First-principles data

formula  case  functional  remark  result
an O vacancy in a stack of orthorhombic Hf0.5Zr0.5O2 between TiN(111) electrodes  3.6 Å from the electrode's outer plane at interface 2, in the orthorhombic Hf0.5Zr0.5O2, at a site bonded to 2 Hf + 1 Zr, 6.3×10¹³ per cm²  DFT (r2SCAN)  one site in one model  number of Bader electrons that the electrode gains from the defect 0.03; shortest distance across the vacancy, Hf-Zr 3.43 Å
Mo on Al's site in a stack of amorphous Al2O3 between Mo(110) electrodes with 6.2 more O per nm²  1.9 Å from the electrode's outer plane at interface 1, at a site bonded to 5 O, 8.9×10¹³ per cm²  hybrid DFT (HSE06)  one site in one model; includes another atom's leaving its site  number of Bader electrons that the electrode gains from the defect -0.28; Bader charge of the Mo atom 1.29 e
H_O in a stack of (010)-oriented m-HfO₂ between (111)-oriented Pt electrodes  site coordinated to 2 Hf and 1 Pt, 1.7 Å from the electrode's surface plane at interface 1, 9.4×10¹³ cm⁻²  LAK  one site in one model; run without spin  number of Bader electrons that the electrode gains from the defect 0.72; Bader charge of the H atom -0.21 e
Si at Hf's lattice site in an m-HfO₂(010) stack between TiN(001) electrodes  within the monoclinic HfO₂ layer, d = 3.1 Å from the electrode's outermost plane, interface 1, 7 O neighbours, 9.4×10¹³ cm^-2  hybrid DFT (HSE06)  one site in one model; includes another atom's leaving its site  number of Bader electrons that the electrode gains from the defect 0.07; Bader charge of the Si atom 3.31 e
N_O in the Ti₃AlC(001)/a-HfO₂/Ti₃AlC(001) stack  site coordinated to 1 Al and 2 Hf, 1.6 Å from the electrode's surface plane at interface 1, 7.2×10¹³ cm⁻²  LAK  one site in one model  number of Bader electrons that the electrode gains from the defect -0.41; Bader charge of the N atom -2.00 e
interstitial F in a stack of orthorhombic Hf0.5Zr0.5O2 between W(001) electrodes  1.9 Å from the electrode's outer plane at interface 1, 7.5×10¹³ per cm²  LAK  one site in one model  number of Bader electrons that the electrode gains from the defect -0.57; Bader charge of the F atom -0.84 e
Ta_Hf in the TaC(001)–m-HfO₂(001)–TaC(001) capacitor stack  3.3 Å from the electrode's outer plane at interface 1, in the monoclinic HfO2, at a site bonded to 1 C + 5 O, 7.5×10¹³ per cm²  hybrid DFT (HSE06)  one site in one model; the defect moves or rebonds away from this site; includes another atom's leaving its site  number of Bader electrons that the electrode gains from the defect 0.71; Bader charge of the Ta atom 2.69 e
an O vacancy in a stack of amorphous SiO2 between Mo(110) electrodes with 1.8 more O per nm²  1.6 Å from the electrode's outer plane at interface 2, at a site bonded to 3 Mo + 1 Si, 8.9×10¹³ per cm²  LAK  one site in one model; only metastable here  number of Bader electrons that the electrode gains from the defect 0.40
F interstitial in a TaN(001)/amorphous Al₂O₃/TaN(001) stack containing 4.8 additional O per nm²  2.0 Å from the outermost electrode layer at interface 1, areal density 8.0×10¹³ cm⁻²  LAK  one site in one model  number of Bader electrons that the electrode gains from the defect -0.67; Bader charge of the F atom -0.88 e
an O vacancy in a stack of amorphous HfO2 between TaN(001) electrodes with 4.8 more O per nm²  3.8 Å from the electrode's outer plane at interface 2, in the amorphous HfO2, at a site bonded to 3 Hf, 8.0×10¹³ per cm²  LAK  one site in one model  number of Bader electrons that the electrode gains from the defect 0.98
interstitial O in a stack of amorphous Al2O3 between TiN(001) electrodes  2.0 Å from the electrode's outer plane at interface 2, 8.6×10¹³ per cm²  LAK  one site in one model  number of Bader electrons that the electrode gains from the defect -1.26; Bader charge of the O atom -1.52 e
Al-substituted Hf site in an a-HfO₂ stack with W(110) electrodes on both sides and 6.2 more O per square nanometre  3.1 angstrom from the electrode's outer atomic plane at interface no. 1, inside non-crystalline HfO₂, bonding partners 7 O, 8.8×10¹³ per square centimetre  DFT (PBEsol)  one site in one model  number of Bader electrons that the electrode gains from the defect -0.34; Bader charge of the Al atom 2.53 e
O vacancy in an O-enriched stack of amorphous SiO₂ between Ru(0001) electrodes, 1.1 extra O per nm²  6.0 angstrom from the electrode's outer atomic plane at interface no. 1, inside non-crystalline SiO₂, bonding partners 2 Si, 10.5×10¹³ per square centimetre  LAK  one site in one model; unstable Bader basins  number of Bader electrons that the electrode gains from the defect 0.00
F_O substitutional defect in an W(110)/amorphous Al₂O₃/W(110) metal-insulator-metal stack  site coordinated to 1 Al and 3 W, 1.9 Å from the electrode's surface plane at interface 1, 8.8×10¹³ cm⁻²  DFT (PBEsol)  one site in one model  number of Bader electrons that the electrode gains from the defect 0.34; Bader charge of the F atom -0.85 e
F on O's site in a stack of amorphous Ta₂O₅ between TiN(001) electrodes with 5.2 more O per nm²  site coordinated to 1 Ta and 1 Ti, 2.0 Å from the electrode's surface plane at interface 1, 8.6×10¹³ cm⁻²  DFT (r2SCAN)  one site in one model  number of Bader electrons that the electrode gains from the defect 0.35; length of the F atom's shortest bond, to Ta 1.99 Å; Bader charge of the F atom -0.76 e
Y on Hf's site in a stack of amorphous HfO2 between Ru(0001) electrodes  2.7 Å from the electrode's outer plane at interface 1, at a site bonded to 5 O + 3 Ru, 10.5×10¹³ per cm²  hybrid DFT (HSE06)  one site in one model; run without spin  number of Bader electrons that the electrode gains from the defect -0.34; Bader charge of the Y atom 2.19 e